* Ni2Si (Pnma), dissolved Cu, rich limits set by the pure elements or spontaneous vacancies, ignoring other compounds: RPBE on r2SCAN geometries (remark: the same calculation in r2SCAN missed its lab check) activation energy for Ni-vacancy-mediated diffusion at equilibrium under Ni-rich conditions, referenced to the most stable site 3.17 eV, activation energy for Ni-vacancy-mediated diffusion at equilibrium under Si-rich conditions, referenced to the most stable site 1.34 eV
* cubic Ni3Si (trinickel silicide) (Pm-3m), K dissolved, Δμ_i ≤ 0 and vacancy E_f ≥ 0 as the only bounds on the rich limits, no limits from other compounds: DFT-r2SCAN (remark: this method missed its lab check; this route is in doubt) activation energy for Ni-vacancy-mediated diffusion at equilibrium under Ni-rich conditions, referenced to the most stable site 4.02 eV, activation energy for Ni-vacancy-mediated diffusion at equilibrium under Si-rich conditions, referenced to the most stable site 1.49 eV